r2SCAN+rVV10 gives the (110) surface of SrY2Ni4Ga2 (C2/m) (7.6 Å film) an electronic DOS in a window of about ±0.2 eV centered on the Fermi energy of 0.791 states/eV per atom.

DFT-r2SCAN gives substitutional tungsten on the molybdenum site (14-fold site) in Nb4Mo3Rh (Pmmm) (site fraction 1/12) an electronic DOS in a window of about ±0.4 eV centered on the Fermi energy of 0.632 states/eV per atom.

DFT-PBEsol predicts that Sc2AlInN4 (Pm) has a mean electronic dielectric constant ε∞ of 6.278 and a long-wavelength refractive index n∞ averaged over polarisation directions of 2.506.

DFT-PBEsol predicts that La4Cu2O (I4/mmm) (remark: without LO-TO splitting) has a highest optical phonon frequency at Γ of 354 cm⁻¹.